{"compound": "cubic InPdRhY", "space_group": "No. 216", "method": "DFT (PBEsol)", "density of states within about 0.4 eV of the Fermi level [states/eV per atom]": 0.618}